Simulation summary

| formula | system | theory | remark | ν̃_harm [cm^-1] |
|---|---|---|---|---|
| α-cristobalite SiO2(101) with 4.9 single silanols per nm² | band of the rock of CH3 bonded to Si (the 3rd highest in wavenumber of 3 such; one mode per cell) at the reacting site after the step Hf-O-H* + SiMe3(NMe2) → Hf-O-SiMe3* + HNMe2 (earlier: HfCl4 binds at O-H and loses Cl as HCl, then H2O replaces the grafted group's Cl with OH, releasing HCl (three times)), 1.6 nm² cell | DFT (PBEsol) | such values missed their lab check in r2SCAN+rVV10; another conformer than in r2SCAN+rVV10; the product may have lower forms | 637 |